ωB97M-V//r2SCAN+rVV10 with a CCSD(T) cluster correction predicts that the etch step (*Si)2(*SiH)SiH + MeOH(g) → (*Si)2(*SiH)Si(OCH3) + H2(g) (MeOH replacing H) on Si(100)-(2×1), with one H on each dimer atom (1.18 nm² cell) (remark: not checked against measurements) has a pre-reaction adsorption energy, negative for a bound state of -0.33 eV, a ΔE_rxn (separated reactants → separated products) of -0.74 eV, a final-state energy before desorption, relative to the separated reactants of -0.81 eV and a desorption energy (E_des) of the gas-phase product of 0.07 eV.